We ran HSE06 on r2SCAN+rVV10 geometries on ZrO2 in the centrosymmetric, antipolar orthorhombic Pbca structure (in-plane lattice fixed to the polar phase's (011) plane at -3% biaxial strain, most stable orientation of this phase) (remark: not checked against measurements) and found that its energy relative to the polar Pca21 film is -14.0 meV per formula unit.
When aluminum arsenide (space group F-43m) (under equibiaxial tensile strain in the (100) plane, relaxed along the normal) is calculated with RPBE, the mean in-plane true stress (at 12% biaxial strain) is 8.88 GPa, the mean in-plane true stress (at 14% biaxial strain) is 9.83 GPa, the mean in-plane true stress (at 16% biaxial strain) is 10.7 GPa, the mean in-plane true stress (at 18% biaxial strain) is 11.4 GPa, the mean in-plane true stress (at 20% biaxial strain) is 11.8 GPa and the mean in-plane true stress (at 22% biaxial strain) is 11.6 GPa.
When thermal ALD of CuAl on Al/Cu-terminated η2-CuAl(001) (axes b < c < a) from Cu(hfac)(vtms), then Al(C2H5)3 (doses: 10 Pa for 2 s then 100 Pa for 10 s, with 5 s purges, hfac: hexafluoroacetylacetonate, vtms: vinyltrimethylsilane, SiC5H12) is calculated with a mean-field microkinetic model on rev-vdW-DF2 (worse than guessing on published processes) (remark: this model missed its lab check; the precursor already loosens a ligand as it lands; the model has no sink for the precursor's carbon, so any that stays limits growth; saturation is unsure, as dense layers rebuild the surface; no growth of CuAl, with solid Al2O3 favoured; that may be false, as this functional puts deposition too far uphill), the net Al growth per cycle (100 °C) is 0.00 atoms/nm² and the net Cu growth per cycle (100 °C) is 0.00 atoms/nm².
When an ordered monolayer of the alcohol C18H38O (R-OH → RO* + H*, R = octadecyl, H* on a surface anion) on bare Ga2O3(010) in its β phase (4.37 molecules per square nanometre, with 3 in the computational cell) is calculated with optB88-vdW on rev-vdW-DF2 geometries (remark: this kind of calculation missed its lab check; such changes were mostly too negative), the change in work function on coating (the step in the vacuum level, with no band bending) is -1.81 eV.
We ran GGA-PBEsol on the band of the symmetric Ru-C stretch of CH bonded to two C and Ru (one mode per cell) at the reacting site after the step O-H* + RuCp2 → O-Ru(C5H5)* + CpH on hydroxylated monoclinic HfO2(-111), with 2.3 terminal OH and 2.3 bridging OH per nm² (1.3 nm² cell) (remark: not checked against measurements; the product may have lower forms) and found that its infrared intensity (per cell, field normal to the surface) is 2.5 km/mol.
We ran harmonic transition-state theory on r2SCAN+rVV10//rev-vdW-DF2 on the elementary step H2* → 2H* on Ru(0001) in the presence of 3.9 C2H5* per nm² (slab cell with a surface area of 1.02 nm²) (remark: the same calculation in rev-vdW-DF2 missed its lab check on clean surfaces' barriers; any barrier to entering the layer is left out) and found that its log10 of the reaction probability per collision from the gas (300 °C, if the layer doesn't block it) is 0.0.
When F-43m BP with [Mg_B] = 2.7×10²¹ cm⁻³ (6.25% of B sites) (host at its undoped r2SCAN lattice constants, with an ordered array of neutral impurities) is calculated with r²SCAN (remark: not checked against measurements), the mean linear lattice strain if the cell were freed is 1.638 %, the linear lattice strain per dopant density is 6.11 Å³ and the calculated change in the band gap from the dopants' lattice strain alone is 0.068 eV.
We ran PBE0-D3(BJ)/SMD//B3LYP-D4 on the Si-Si bond oxidation of Si(OH)3-Si(SiH3)(GeH3)2 (SiGe cluster model) by HO2⁻ in aqueous solution (1 M etchant, +3 explicit H2O, multi-step oxidation) (remark: this method missed its lab check; the change with temperature is unreliable) and found that its log10 of the Eyring rate per bond in s⁻¹ (80 °C, 1 mol/L of etchant) is 6.0.
We ran optB88-vdW//rev-vdW-DF2 on AlH(CH3)2* → AlH(CH3)* + CH3* on CH3-precovered (5.3 nm⁻²) Al/Ni-terminated NiAl(110) (slab cell with a surface area of 0.94 nm²) (remark: the same calculation in rev-vdW-DF2 missed its lab check on clean surfaces' barriers) and found that its activation barrier from the adsorbed reactant is 0.55 eV, its reverse activation barrier from the separately adsorbed products is 0.13 eV, its energy of the transition state relative to the gas-phase reactant is -1.39 eV and its energy of the transition state less that on the clean surface, both relative to the gas is -0.10 eV.
When the 3C polytype of SiC (F-43m) with zinc substituting for 3.12% of the carbon at a dopant density of 1.5×10²¹ cm⁻³ (periodic charge-neutral doping, pristine r2SCAN lattice constants, SOC not included) is calculated with r²SCAN (remark: not checked against measurements; the valence band edge is ill-defined), the calculated mean energy of the majority-spin Zn p level in the gap (above the valence band edge) is 1.14 eV, the calculated bottom of the majority-spin Zn p level in the gap (above the valence band edge) is 0.81 eV, the calculated top of the majority-spin Zn p level in the gap (above the valence band edge) is 1.40 eV, the filling of the majority-spin Zn p level in the gap is 100 % and the share on Zn of the majority-spin Zn p level in the gap is 28 %.
We ran r2SCAN+rVV10 on the reaction Te-O + HF → Te-F + H-O of one molecule with one Te-O bond in amorphous TeO2 (at one 1.99 Å bond picked as typical, with the attacked Te bonded to 4 O, and the leaving O to 2 Te at an angle of 126° to the bond, in the product) (remark: a learned potential made the glass; other bonds change too; the molecule splits at another bond first; the attacked bond doesn't fully break) and found that its distance from the attacked Te to the leaving O is 1.99 Å, its distance from the attacked Te to the molecule's F is 2.13 Å, its distance from the molecule's F to the transferred H is 2.15 Å and its distance from the leaving O to the transferred H is 0.99 Å.
We ran r2SCAN+rVV10 on a C atom (bonded to 3 H and N; 2.0 Å above the adsorbate-free surface's top heavy atom; one of 2 alike) of intact adsorbed HfCp(NMe2)3 on hydroxylated (001) face of anatase-phase TiO2 bearing 4.7 terminal OH groups per square nanometer (adsorbed at an areal density of 0.78/nm²) (remark: the real surface's full reconstruction is left out; at best metastable, as a reacted form is lower) and found that its shortest bond length C-H is 1.09 Å, its longest bond length C-H is 1.10 Å and its bond length C-N is 1.45 Å.
When Hg incorporated on the Ge sublattice in rutile germanium dioxide (lowest-energy configuration for each charge state) is calculated with DD-r2SCAN (remark: not checked against measurements), the transition level above valence band (-1/-2) is 3.08 eV, the pressure coefficient of the transition level's height above the valence band (-1/-2) is 18 meV/GPa and the pressure coefficient of the transition level's depth below the conduction band (-1/-2) is 34 meV/GPa.
When a defect pair of Sc incorporated on the Si sublattice and an interstitial F atom in 4H-silicon carbide (space group P63mc) (4H polytype, charge +1, spin 1/2, on the quasi-cubic site of Si, about Cs symmetry, nucleus: Sc with 1 F at 1.88 Å, 4 C at 2.06 to 2.20 Å and 3 Si at 2.60 Å, part of the defect, 2.17 Å from the atom with the most spin) is calculated with PBEsol on HSE06 geometries, the net spin on the atom (in its Voronoi cell) is 0.098 electrons.
We ran HSE on a defect pair of Mg incorporated on the In sublattice and a P vacancy defect in ZB indium phosphide (lowest-energy configuration for each charge state) and found that its transition level above the valence band top at a hydrostatic volume change of -1.5% (+2/0) is 0.361 eV, its transition level above the valence band top at a hydrostatic volume change of +1.5% (+2/0) is 0.584 eV, its transition level above the valence band top at -2% biaxial strain in the (001) plane in the most favourable orientation (+2/0) is 0.226 eV, its transition level above the valence band top at +2% biaxial strain in the (001) plane in the most favourable orientation (+2/0) is 0.467 eV, its transition level above the valence band top at -1% strain under uniaxial stress along [110] in the most favourable orientation (+2/0) is 0.367 eV and its transition level above the valence band top at +1% strain under uniaxial stress along [110] in the most favourable orientation (+2/0) is 0.473 eV.
When the band of the O-H stretch of weakly hydrogen-bonded OH bonded to Si (the higher in wavenumber of 2 such; 2 modes per cell) at the reacting site before the step O-H* + Mo(NMe2)4 → O-Mo(NMe2)3* + HNMe2 on (101) surface of α-cristobalite SiO2 with 4.9 Q³ silanols/nm² (1.6 nm² per periodic cell) is calculated with r2SCAN+rVV10, the mean length of the stretching bonds is 0.964 Å, the Cartesian force constant between the bond's two atoms (along the bond) is 48.9 eV/Å² and the hydrogen-bond length from H to O is 2.55 Å.
When gaseous As(NEtMe)2(OH) (name: bis(ethylmethylamino)(hydroxy)arsine) is calculated with PBE0-D3(BJ)//ωB97X-D3(BJ) (remark: not checked against measurements), the vertical ionization energy is 7.70 eV and the adiabatic ionization energy is 7.14 eV.
We ran BEEF-vdW on rev-vdW-DF2 geometries on an ordered monolayer of the aminosilane C12H29NSi (O-H* + R-SiMe2(NMe2) → O-SiMe2R* + HNMe2, R = octyl) on hydroxylated wurtzite ZnO(0001), with 5.6 bridging OH per nm² (2.77 molecules per square nanometre, with 1 in the computational cell) (remark: not checked against measurements; the polar slab has an unscreened field) and found that its reaction energy per molecule (from the uncoated surface and the gas, negative if favourable) is -1.07 eV.
When O-site vacancy in an amorphous InGaZnO4 model cooled at 270 K/ps (EF = E_CBM, μ = ½E(O2)) is calculated with HSE06 (relaxed in HSE06) (remark: a learned potential made the glass; not checked against measurements), the standard deviation over samples of the lowest formation energy plus long-range migration barrier (charge +2) is 0.20 eV.
When the etch step (*Si)2(*SiCl)SiCl + Cl(g) → (*Si)(*SiCl)SiCl2 + *Si• (Cl• breaking the Si-Si back bond; biaxially strained by -2%) on Cl-terminated Si(100)-(2×1), one Cl per dimer atom (1.14 nm² slab cell) is calculated with r2SCAN+rVV10 (remark: this method missed its lab check on barriers; a barrierless path may exist; a lower path may exist; its electronic state is in doubt; semilocal DFT tends to lower or remove radicals' barriers; the saddle may be that of another motion), the reverse barrier (from an intermediate) is 1.34 eV.
We ran a collision-limit estimate on CCSD(T)//PBE0-D3(BJ) on the gas-phase reaction W(CO)5(PF3) → W(CO)4(PF3) + CO (remark: not checked against measurements) and found that its log10 of an upper bound on the high-pressure rate constant in s⁻¹ (200 °C) is -2.2, its log10 of an upper bound on the high-pressure rate constant in s⁻¹ (300 °C) is 1.4 and its log10 of an upper bound on the high-pressure rate constant in s⁻¹ (400 °C) is 3.9.
When interstitial O in non-crystalline In2O3 (site where the defect resides as a peroxide in charge state 0, first O coordinated by In (2.21, 2.42 Å), second O by In (2.25, 2.32, 2.56 Å), Fermi level at the conduction band minimum, relative to ½O2) is calculated with r²SCAN (remark: a learned potential made the glass; not checked against measurements, and a related check on crystals missed; a single hole may be bound too weakly; one site in one model), the formation energy (charge -1) is 0.04 eV.
When an O atom (bonded to 2 In and 1 Ga; 3.49 Å from the defect) at interstitial H (charge +1; as a hydroxyl; nearest metals Ga at 2.5 Å, Ga at 2.6 Å, Ga at 2.8 Å, Ga at 2.9 Å and In at 3.1 Å) in amorphous In-Ga mixed oxide with a molar In-to-Ga ratio of 1:2 is calculated with r²SCAN (remark: such values missed their lab check; a learned potential made the glass; includes a lasting rearrangement of the glass), the quadrupole coupling C_Q of ¹⁷O is 6.24 MHz and the field-gradient asymmetry η is 0.29.
We ran GGA-PBEsol on a single Ni adatom at a B step (with a triangular microfacet) of Zr(0001) (remark: the adatom is metastable, as it's lower once it enters or rearranges the surface) and found that its distance to the nearest Zr atom (at the step's foot) is 2.41 Å and its magnitude of its Hirshfeld spin moment (at the step's foot) is 0.00 μB.